DFT (PBE) run on orthorhombic indium(I) iodide (Cmcm, #63) finished: calculated energy gap = 1.32 eV
DFT (PBEsol) run on cubic cesium auride (Pm-3m, #221), (110)-plane biaxial strain: +2.4%, cell clamped out of plane finished: calculated energy gap = 0.83 eV [observed: unstrained CsAu (CsCl type, Pm-3m): optical gap = 2.6 eV (298 K)]